Task: estimate the r2SCAN meta-GGA result for W substituting for Sc (8-fold site) in Sc4Pt3Ag (space group R-3m) (1 in 16).
Answer: unit-cell parameter a 4.660 angstrom, unit-cell edge length c 23.17 angstrom, average distance from the impurity site to the 8 nearest atoms 2.753 angstrom and volume change per atom 0.036 %

Task: estimate the MACE-MPA-0 (machine-learned potential) result for neutral Co_Ni (site 3 of 3) in Fe2CoNi5 (space group Pbam) (32-atom cell, from the pure elements).
Answer: defect formation enthalpy ΔH_f 0.1 eV

Task: estimate the SCAN+rVV10 result for CsFeI3 (space group C2/m).
Answer: hole conductivity effective mass (directional harmonic mean) 1.394 m_e and highest spin moment of any atom 3.416 μB

Task: estimate the DFT (PBEsol) result for Hf3TiNi2Si4 (space group Amm2).
Answer: formation energy -0.8 eV atom⁻¹